- near-interface Ga dangling bond with three N back-bonds at SiO2 on both polar faces of Al0.25Ga0.75N, 0.6 Å into the Al0.25Ga0.75N from interface 1, the metal face, (0001), of Al0.25Ga0.75N against SiO2, total charge +1, reaction: Ga-H + H on an anion → bare Ga + H2: HISS (remark: one path at one site in one model; the reactants have a lower arrangement; not checked against measurements) initial-state energy relative to an isolated neutral dangling bond, gas-phase H2 and a hole at the valence-band maximum of Al0.25Ga0.75N -3.94 eV